Calculated properties

When rhombohedral zinc gallium aluminum oxide (Zn2GaAl3O8) [R-3m, #166] is calculated with GGA-PBEsol (remark: doubtful), the hole effective mass (harmonic mean over directions) is 0.819 m_0.

We ran GGA-PBEsol on orthorhombic ordered NiP0.5As0.5 [Amm2, #38] (Amm2 order with 61% unlike pairs) and found that its near-Fermi-level density of states (DOS, window half-width ≈ 0.4 eV) is 0.529 states/eV per atom and its energy relative to the Amm2 ordering with 39% unlike pairs is 17.86 meV per atom.

When hexagonal ZrCo6Ge3Si3 [P-6m2, #187] is calculated with r²SCAN, the near-Fermi-level density of states (DOS, window half-width ≈ 0.4 eV) is 0.552 states/eV per atom.

We ran LDA on orthorhombic ordered Sn0.5Ge0.5 [Pmna, #53] (-0.5% biaxial strain in the (001) plane) and found that its near-Fermi-level density of states (DOS, window half-width ≈ 0.2 eV) is 0.106 states/eV per atom.